First-principles data

Task: estimate the hybrid DFT (HSE06) result for hexagonal intermetallic Ni3Au2Bi (P-6m2).
Answer: ΔH_f 0.2 eV per atom

Q: What does PBEsol+D3 give for orthorhombic barium strontium bismuth oxide (Ba3SrBi2O) (Immm)?
A: The ΔH_f is -1.7 eV per atom.

Task: estimate the LAK result for orthorhombic PbSO (P21212) (remark: doubtful: it includes the strain energy of another functional's geometry).
Answer: ΔH_f -0.7 eV per atom

Task: estimate the vdW-DF result for Ag3NbS4 (P-43m).
Answer: ΔH_f -0.6 eV per atom